[DFT-PBEsol] C1 Ge1 Mo2 (R3m): electrical resistivity at 300 K = 41.6 μΩ·cm
[hybrid DFT (HSE06)] Al1 Hf2 Na1 O6 (R3): cell volume per atom = 11.5 Å³/atom
[DFT-PBEsol] Ag1 Ti2 (I4/mmm): electrical resistivity at 300 K = 24.6 μΩ·cm
[DFT-PBEsol] Ag1 Se1 Tl1 (P4/nmm): min. optical phonon freq. at Γ (imag. as negative) = 31.82 1/cm